DFT results

rev-vdW-DF2//r²SCAN+rVV10 predicts that the reaction HCl(g) → Cl(surface) + 1/2 H2(g) on Cl/Al(110) with 17.8 Cl atoms nm⁻² adsorbed on the originally clean surface (0.90 nm² cell) (remark: r2SCAN+rVV10 missed its lab check; a rebuilt layer, which a real surface needn't reach) has a coverage-averaged reaction energy, 0 → this coverage of -1.34 eV.
r²SCAN+rVV10 predicts that the reaction HF(g) → HF(surface, split or whole) on HF/Si(100) at a coverage of 3.4 HF per nm², starting from the clean p(2×2) buckled-dimer surface (1.18 nm² cell) (remark: this method missed its lab check on metals) has a coverage-averaged reaction energy, 0 → this coverage of -3.17 eV and a mean energy of reaction for raising the coverage from 1.7 per nm² to this value of -3.20 eV.
RPBE//r²SCAN+rVV10 gives the reaction N(surface) + 3 HF(g) → 3 F(surface) + NH3(g) on F/NH-terminated β-Si3N4(0001) surface (6.0 F and 6.0 NH per nm²) after replacement of 4.0 N atoms per nm² with 3 F each (1.50 nm² cell) (remark: not checked against measurements; a rebuilt layer, which a real surface needn't reach) a coverage-averaged reaction energy, 0 → this coverage of -2.60 eV and a mean energy of reaction for raising the coverage from 2.7 per nm² to this value of -4.24 eV.
HSE06//r²SCAN+rVV10 predicts that the reaction OH(surface) + 1/2 Br2(g) → Br(surface) + 1/2 O2(g) + 1/2 H2(g) on m-HfO2(001) with 7.6 bridging OH nm⁻², after Br substitution of 7.6 OH nm⁻² (1.05 nm² cell) (remark: not checked against measurements) has a coverage-averaged reaction energy, 0 → this coverage of 2.34 eV.
HSE06//r²SCAN+rVV10 predicts that the reaction O(surface) + 2 HBr(g) → 2 Br(surface) + H2O(g) on initially clean w-ZnO(10-10) after exchanging 1.5 O per nm² for 2 Br each (1.34 nm² cell) (remark: not checked against measurements) has a coverage-averaged reaction energy, 0 → this coverage of -2.52 eV and a mean energy of reaction for raising the coverage from 0.7 per nm² to this value of -2.53 eV.
rev-vdW-DF2//r²SCAN+rVV10 gives the reaction O(g) → O(surface) on initially bare W(110), after adsorbing 21.2 O per nm² (0.85 nm² cell) (remark: r2SCAN+rVV10 missed its lab check; a rebuilt layer, which a real surface needn't reach; this coverage is unstable against its neighbours, or a lower structure was missed) a coverage-averaged reaction energy, 0 → this coverage of -6.59 eV.
r²SCAN+rVV10 gives the reaction O(g) → O(surface) on initially bare Cu(111), after adsorbing 6.1 O per nm² (0.66 nm² cell) (remark: this method missed its lab check) a coverage-averaged reaction energy, 0 → this coverage of -4.61 eV.
rev-vdW-DF2//r²SCAN+rVV10 predicts that the reaction F(g) → F(surface) on diamond (100) surface, initially bare with (2×1) symmetric dimers, with 7.9 × 10¹⁴ F atoms/cm² adsorbed (1.01 nm² cell) (remark: r2SCAN+rVV10 missed its lab check on metals; r2SCAN+rVV10's magnetism here may be an artefact) has a coverage-averaged reaction energy, 0 → this coverage of -4.94 eV.
RPBE//r²SCAN+rVV10 predicts that the reaction N(surface) + 3 HCl(g) → 3 Cl(surface) + NH3(g) on GaN(10-10) from a bare start, with 2.0 N per nm² substituted, each by 3 Cl (0.99 nm² cell) (remark: not checked against measurements) has a coverage-averaged reaction energy, 0 → this coverage of -3.16 eV and a mean energy of reaction for raising the coverage from 1.0 per nm² to this value of -2.84 eV.
HSE06//r²SCAN+rVV10 predicts that the reaction NH2(surface) + 1/2 Br2(g) → Br(surface) + 1/2 N2(g) + H2(g) on (0001) surface of AlN, three quarters of its topmost aluminum atoms capped by NH2 and the remainder by NH3, after exchanging 6.0 NH2 per square nanometer for bromine (1.00 nm² cell) (remark: not checked against measurements; a rebuilt layer, which a real surface needn't reach; the polar slab has an unscreened field) has a coverage-averaged reaction energy, 0 → this coverage of -0.12 eV.
r²SCAN+rVV10 gives the reaction HF(g) → HF(surface, split or whole) on initially clean amorphous Al2O3 after adsorption of 2.7 HF/nm² (1.11 nm² cell) (remark: not checked against measurements; a rebuilt layer, which a real surface needn't reach; one patch of a glass that a learned potential made) a coverage-averaged reaction energy, 0 → this coverage of -2.38 eV and a mean energy of reaction for raising the coverage from 0.9 per nm² to this value of -2.17 eV.
RPA@PBEsol//r²SCAN+rVV10 gives the reaction HF(g) → HF(surface, split or whole) on initially bare Si0.5Ge0.5(100), with buckled dimers (p(2×2)), after adsorbing 4.9 HF per nm² (1.23 nm² cell) (remark: r2SCAN+rVV10 missed its lab check on metals; a rebuilt layer, which a real surface needn't reach; one random arrangement of the alloy) a coverage-averaged reaction energy, 0 → this coverage of -2.21 eV.
rev-vdW-DF2//r²SCAN+rVV10 gives the reaction NH3(g) → N(surface) + 3/2 H2(g) on N/Ni(100) with 4.2 N atoms nm⁻² adsorbed on the originally clean surface (0.96 nm² cell) (remark: r2SCAN+rVV10 missed its lab check; its electronic state is in doubt) a coverage-averaged reaction energy, 0 → this coverage of -0.27 eV.
rev-vdW-DF2//r²SCAN+rVV10 predicts that the reaction H(g) → H(surface) on H/Pt(111) with 3.7 H atoms nm⁻² adsorbed on the originally clean surface (0.80 nm² cell) (remark: r2SCAN+rVV10 missed its lab check; r2SCAN+rVV10's magnetism here may be an artefact) has a coverage-averaged reaction energy, 0 → this coverage of -2.90 eV.
RPBE//r²SCAN+rVV10 predicts that the reaction H(surface) + HF(g) → F(surface) + H2(g) on 4H-SiC(0001), with one H on each top Si atom, after replacing 3.1 H per nm² by F (0.98 nm² cell) (remark: r2SCAN+rVV10 missed its lab check on metals; on the hexagonally stacked one of this polytype's two terraces) has a coverage-averaged reaction energy, 0 → this coverage of -1.11 eV and a mean energy of reaction for raising the coverage from 1.0 per nm² to this value of -1.11 eV.
r²SCAN+rVV10 predicts that the reaction HCl(g) → Cl(surface) + 1/2 H2(g) on Cl/Pd(110) with 2.3 Cl atoms nm⁻² adsorbed on the originally clean surface (0.86 nm² cell) (remark: this method missed its lab check; its electronic state is in doubt; r2SCAN+rVV10's magnetism here may be an artefact) has a coverage-averaged reaction energy, 0 → this coverage of -1.23 eV.
rev-vdW-DF2//r²SCAN+rVV10 gives the reaction HCl(g) → HCl(surface, split or whole) on hydroxylated α-quartz SiO2(0001) with 9.7 geminal silanols per nm², after adsorption of 1.4 HCl per nm² (1.44 nm² cell) (remark: not checked against measurements) a coverage-averaged reaction energy, 0 → this coverage of -0.29 eV and a mean energy of reaction for raising the coverage from 0.7 per nm² to this value of -0.30 eV.
RPBE//r²SCAN+rVV10 predicts that the reaction H(g) → H(surface) on H/Mo(110) with 4.8 H atoms nm⁻² adsorbed on the originally clean surface (0.84 nm² cell) (remark: r2SCAN+rVV10 missed its lab check) has a coverage-averaged reaction energy, 0 → this coverage of -2.88 eV.
r²SCAN+rVV10 gives the reaction O(surface) + 2 HCl(g) → 2 Cl(surface) + H2O(g) on Cl-substituted β-Ga2O3(010) (rearranged, initially clean, 0.7 O replaced per nm², 2 Cl per replaced O) (1.37 nm² cell) (remark: not checked against measurements; a rebuilt layer, which a real surface needn't reach) a coverage-averaged reaction energy, 0 → this coverage of -3.03 eV.
HSE06//r²SCAN+rVV10 predicts that the reaction H(surface) + HI(g) → I(surface) + H2(g) on H-terminated Ge(111) (one H per top Ge atom) with 2.4 H per nm² replaced by I (1.25 nm² cell) (remark: r2SCAN+rVV10 missed its lab check on metals) has a coverage-averaged reaction energy, 0 → this coverage of -0.81 eV and a mean energy of reaction for raising the coverage from 0.8 per nm² to this value of -0.80 eV.
RPBE//r²SCAN+rVV10 gives the reaction HF(g) → HF(surface, split or whole) on initially bare InP(110), after adsorbing 0.7 HF per nm² (1.47 nm² cell) (remark: r2SCAN+rVV10 missed its lab check on metals) a coverage-averaged reaction energy, 0 → this coverage of -0.58 eV.
rev-vdW-DF2//r²SCAN+rVV10 predicts that the reaction OH(surface) + 1/2 F2(g) → F(surface) + 1/2 O2(g) + 1/2 H2(g) on hydroxylated bixbyite In2O3(111), with 3.4 bridging OH per nm², after replacing 3.4 OH per nm² by F (1.78 nm² cell) (remark: not checked against measurements) has a coverage-averaged reaction energy, 0 → this coverage of -0.55 eV.